monoclinic Cs3KSc2In2O8 [C2/m] was studied in hybrid DFT (HSE06), where its avg. distance from K to its 6 NNs equals 2.957 angstrom and its avg. distance from Cs to its 6 NNs equals 2.947 angstrom.
Within DFT (r2SCAN), CsKNaI3 [C2/m] is found to have an avg. distance from K to its 6 NNs of 3.500 angstrom and an avg. distance from Na to its 6 NNs of 3.381 angstrom.